Relaxed structures from a DFT study of one H2 molecule in amorphous Ta3N5

They can include metastable forms, forms that only their symmetry keeps from distorting, and reference structures, such as a clean host or a free molecule. Many lattices were held, and may come from another functional. Learned potentials proposed many of the starting structures, and made any amorphous part.

A cell of the film with one added H2 (2 H, 70 N and 42 Ta atoms), relaxed in r2SCAN+rVV10:
114
Lattice="11.3758 0.2414 0.0358 0.2386 11.1395 0.1394 0.037 0.1371 11.4071" pbc="T T T"
N 1.284 4.638 0.34
N 6.381 9.223 0.251
N 2.957 8.19 0.397
N 11.363 1.87 0.564
N 6.653 5.2 0.927
H 7.807 3.693 1.13
N 3.876 4.464 1.065
N 9.11 6.99 1.083
Ta 1.7 1.127 1.176
Ta 10.914 7.423 1.162
H 8.578 3.564 1.274
N 5.167 7.243 1.383
N 10.206 4.314 1.544
Ta 9.596 10.592 1.838
N 8.154 1.459 1.866
N 11.006 9.219 1.863
Ta 8.258 5.511 1.971
Ta 2.093 4.664 2.106
Ta 3.466 8.056 2.235
Ta 6.461 8.49 2.304
N 8.11 9.635 2.331
N 2.212 2.653 2.364
Ta 5.125 5.427 2.396
N 0.302 5.96 2.481
N 3.097 6.212 2.842
N 1.306 0.237 2.877
N 4.796 9.445 2.851
N 7.177 6.628 3.154
N 5.874 3.714 3.313
Ta 7.338 2.382 3.445
N 1.952 8.566 3.413
N 8.645 4.025 3.55
Ta 10.701 4.296 3.481
N 10.024 11.018 3.738
Ta 0.523 9.907 3.785
Ta 1.166 6.914 4.032
N 6.549 0.526 4.08
N 1.288 4.358 4.137
Ta 1.789 2.005 4.163
N 11.047 2.489 4.314
Ta 8.077 10.252 4.371
N 5.02 6.198 4.5
N 6.759 8.845 4.505
N 3.332 0.652 4.623
Ta 4.963 10.473 4.638
N 11.019 8.2 4.847
N 3.438 3.203 4.944
N 10.094 5.499 5.035
N 8.342 2.185 5.236
Ta 6.936 6.906 5.234
Ta 5.179 4.111 5.284
Ta 10.042 1.019 5.384
N 3.989 9.079 5.641
N 0.62 10.608 5.601
Ta 8.728 4.09 5.711
N 2.094 6.521 5.666
N 7.064 4.957 5.806
Ta 3.944 7.183 5.907
N 5.645 2.414 6.048
Ta 2.171 4.514 5.976
N 8.756 10.856 6.128
Ta 10.252 7.061 6.183
Ta 3.825 1.551 6.392
N 1.765 2.38 6.479
Ta 7.038 1 6.578
N 8.399 7.461 6.607
N 5.542 10.96 6.586
N 4.01 5.046 6.815
N 5.813 7.284 6.913
N 10.664 1.395 7.217
N 9.878 3.924 7.331
N 0.831 4.797 7.372
Ta 0.979 10.983 7.507
N 2.972 11.042 7.509
Ta 4.334 9.579 7.656
Ta 0.398 2.844 7.844
N 7.452 2.79 7.885
N 3.479 7.776 7.924
N 11.099 7.354 7.973
Ta 7.21 7.5 8.306
N 7.013 0.437 8.443
N 4.31 1.691 8.497
Ta 4.102 6.01 8.586
Ta 8.775 3.965 8.922
N 1.093 1.186 8.97
N 7.673 5.707 9.018
N 5.938 9.219 8.987
N 0.271 9.89 9.042
Ta 6.136 2.177 9.228
Ta 0.675 5.601 9.194
Ta 10.502 8.56 9.287
N 8.562 8.763 9.35
Ta 2.955 0.754 9.516
N 1.218 3.605 9.586
N 4.811 4.163 9.66
N 2.607 5.827 9.695
N 5.488 6.869 9.849
N 3.612 9.875 9.764
N 9.872 2.534 9.992
N 10.291 5.22 9.96
Ta 7.313 10.214 9.982
Ta 10.979 0.915 10.354
Ta 6.359 5.124 10.448
N 7.374 3.399 10.461
Ta 1.873 9.186 10.519
N 0.314 7.597 10.633
Ta 3.034 3.983 10.741
N 6.53 0.926 10.821
Ta 4.937 8.487 10.825
N 3.069 1.946 11.098
N 9.513 11.163 11.199
Ta 11.064 3.965 11.275
Ta 8.151 1.743 11.358
N 1.564 10.805 11.38

A cell of the film with one added H2 (2 H, 70 N and 42 Ta atoms), relaxed in r2SCAN+rVV10:
114
Lattice="11.3758 0.2414 0.0358 0.2386 11.1395 0.1394 0.037 0.1371 11.4071" pbc="T T T"
N 6.38 9.217 0.215
N 0.116 1.859 0.419
N 2.996 8.303 0.415
N 1.339 4.354 0.474
Ta 10.669 6.879 0.82
N 6.634 4.998 1.013
N 3.94 4.51 1.051
N 8.832 7.072 1.077
Ta 1.761 1.265 1.151
N 5.179 7.255 1.326
N 10.013 4.615 1.401
N 10.928 8.843 1.61
N 7.742 1.896 1.82
Ta 9.823 10.317 1.773
H 10.446 1.301 1.96
Ta 8.169 5.492 1.986
H 9.7 1.408 2.056
Ta 2.134 4.612 2.192
Ta 3.491 8.11 2.24
Ta 6.528 8.475 2.263
N 8.121 9.683 2.263
N 0.324 5.853 2.431
N 2.389 2.606 2.461
Ta 5.143 5.556 2.513
N 1.217 0.279 2.774
N 3.098 6.245 2.801
N 4.861 9.435 2.853
N 7.041 6.612 3.186
N 1.926 8.63 3.32
N 5.698 3.822 3.403
Ta 10.64 4.372 3.399
Ta 7.142 2.498 3.512
N 8.584 4.055 3.507
N 10.072 10.854 3.741
Ta 1.09 6.991 3.882
Ta 0.579 9.983 3.904
N 6.503 0.554 4.071
N 1.236 4.232 4.098
Ta 1.69 1.973 4.188
N 10.942 2.514 4.192
Ta 8.074 10.3 4.276
N 6.814 8.867 4.51
N 3.302 0.642 4.616
N 4.973 6.263 4.571
Ta 4.948 10.492 4.631
N 10.104 5.529 4.93
N 11.025 8.244 4.856
N 3.393 3.213 5.024
N 8.303 2.246 5.25
Ta 9.971 1.078 5.336
Ta 6.897 6.98 5.292
Ta 5.117 4.171 5.359
N 2.063 6.542 5.485
Ta 8.707 4.166 5.642
N 0.717 10.867 5.577
N 3.97 9.097 5.656
N 7.034 4.97 5.793
Ta 2.095 4.552 5.896
N 5.621 2.429 5.988
Ta 3.848 7.21 5.956
N 8.73 10.893 6.065
Ta 10.309 7.045 6.174
Ta 3.783 1.576 6.358
Ta 6.994 0.995 6.528
N 1.673 2.381 6.453
N 8.436 7.374 6.638
N 5.505 10.978 6.58
N 3.908 5.112 6.842
N 5.823 7.284 6.96
N 10.54 1.528 7.167
N 0.707 4.934 7.207
N 9.775 4.13 7.345
N 2.934 11.086 7.521
Ta 0.944 11.189 7.526
Ta 0.252 2.991 7.742
Ta 4.288 9.617 7.665
N 7.329 2.762 7.83
N 11.163 7.529 7.91
N 3.459 7.789 7.941
Ta 7.222 7.461 8.347
N 6.993 0.439 8.417
N 4.263 1.72 8.465
Ta 4.089 6.011 8.622
Ta 8.533 3.854 8.808
N 1.052 1.379 8.941
N 5.905 9.224 8.966
N 11.593 10.32 9.048
N 7.68 5.66 9.092
Ta 0.704 5.792 9.092
Ta 6.063 2.071 9.246
Ta 10.534 8.692 9.255
N 8.56 8.766 9.348
Ta 2.889 0.811 9.492
N 0.846 3.826 9.46
N 4.797 4.22 9.625
N 2.573 5.841 9.747
N 3.571 9.925 9.75
N 5.522 6.866 9.852
Ta 7.279 10.185 9.947
N 9.795 2.703 10.017
Ta 10.983 1.054 10.37
N 7.26 3.331 10.439
N 10.506 5.899 10.381
Ta 6.319 5.101 10.521
N 0.392 7.784 10.557
Ta 1.849 9.265 10.599
N 6.475 0.855 10.822
Ta 4.926 8.5 10.813
Ta 3.118 4.064 10.884
N 3.111 2.021 11.047
Ta 10.97 4.104 11.147
N 9.598 11.29 11.299
Ta 8.046 1.757 11.402
N 1.53 10.947 11.362
